First-principles data

| Compound | Symmetry | Case | Theory | Remark | net magnetic moment μ [μB/atom] | measured |
|---|---|---|---|---|---|---|
| tetragonal VAu4 | I4/m, no. 87 | +2.4% (110) biaxial strain, out-of-plane dimension fixed | PBEsol | - | 0.43 | unstrained VAu4 (I4/m): saturation moment per atom 0.2 μB (0 K, approximate value, ordered alloy) |
| cubic CrSe | Fm-3m, no. 225 | under 3 GPa | PBEsol | - | 1.89 | - |
| TiNbO4 | I-4m2 | - | PBEsol | - | 0.09 | - |
| tetragonal MnFeNi6 | P4/mmm, no. 123 | (001) in-plane biaxial strain of +0.8% | WC | - | 1.23 | - |
| NbMoCo6 | P-6m2 | -2.4% uniaxial strain along [11-20] | PBE | - | 0.24 | - |
| trigonal Ni3ZnNb2O9 | P3c1, no. 158 | - | r2SCAN | - | 0.00 | - |
| trigonal SrMn2As2 | P-3m1, no. 164 | - | PBEsol | not the ground state | 0.98 | - |
| rhombohedral W3Fe | R-3m, no. 166 | - | PBE | - | 0.58 | - |
| tetragonal BaMnSb2 | I4/mmm, no. 139 | under 4 GPa | HSE06 | - | 0.00 | - |
| Ni2SiO4 spinel | - | - | AM05 | - | 0.57 | - |
| tetragonal FeCo2Ni | P4/mmm, no. 123 | (100) in-plane biaxial strain of +0.5% | PBEsol | - | 1.59 | - |
| Sc3Fe20B6 | Fm-3m | - | PBE | - | 1.32 | - |
| CrMnO4 | Cmmm | - | LDA | - | 0.14 | Mn0.5Cr0.5O2 (alloy, orthorhombically distorted rutile, CaCl2 type, Pnnm): saturation moment per atom 0.107 μB |
| rhombohedral TiV3O6 | R3, no. 146 | (0001) in-plane biaxial strain of +1% | HSEsol | - | 0.10 | - |
| orthorhombic Nb2VN3 | Immm, no. 71 | under 1.5 GPa | PBEsol | - | 0.15 | - |
| tetragonal Ba2SbVO6 | P4/mmm, no. 123 | - | r2SCAN | - | 0.15 | - |
| hexagonal MnMoN2 | P-6m2, no. 187 | under 12 GPa | PBEsol | - | 0.00 | - |
| ScHfFe4 | F-43m | +3% biaxial strain in the (110) plane | PBEsol | - | 0.99 | - |
| ordered MnPS1.5Te1.5 | - | free-standing 2D crystal | PBE | - | 0.85 | - |
| monoclinic WCr3O8 | Pm, no. 6 | (001) in-plane biaxial strain of -1.5% | revPBE | - | 0.62 | - |
| trigonal TaReS2Se2 | P3m1, no. 156 | - | PBE+D3(BJ) | - | 0.04 | - |
| trigonal RhCo2 | P-3m1, no. 164 | - | PBE | - | 1.39 | - |
| cubic Gd6Os7Al16 | Fm-3m, no. 225 | - | PBE+U | - | 1.53 | - |
| cubic spinel CdCr2O4 | - | spin-polarized, FM | LDA | - | 0.86 | - |
| trigonal CrVBi2 | P-3m1, no. 164 | +1.6% (0001) biaxial strain, out-of-plane dimension fixed | PBE | - | 1.23 | - |
| orthorhombic LuCoGe2O7 | Cmme, no. 67 | - | PBE+U | - | 0.00 | - |
| wurtzite-stannite Cu2MnGeS4 | - | - | PBE | - | 0.62 | - |
| cubic Fe3Ni | Pm-3m, no. 221 | in the Fe3Pt lattice | r2SCAN | - | 2.40 | - |
| tetragonal La2NiZrO6 | P4/mmm, no. 123 | - | PBE | - | 0.06 | - |
| orthorhombic TiCoPtAl | Pmmm, no. 47 | (001) in-plane biaxial strain of -2.4% | r2SCAN | - | 0.33 | - |
| trigonal K2V2Sb2O7 | P-3m1, no. 164 | - | PBE+U | - | 0.00 | - |
| cubic Mn4Ni3Pd | Im-3m, no. 229 | - | PBE | - | 0.00 | - |